formula; system; theory; remark; shortest O–Mo interatomic distance [angstrom]; oxygen solute charge by Bader partitioning [e]; O solute Voronoi volume [Å³]
interstitial O impurity at a Σ17 asymmetric high-angle grain boundary in bcc Mo (61.9°, (1 -5 5)/(-7 -1 1)); site ranked 7 of 60 from the most stable by a learned potential, 0.71 solute atoms per nm²; r²SCAN; the solute changed the boundary's structure; 2.13; -1.25; 11.5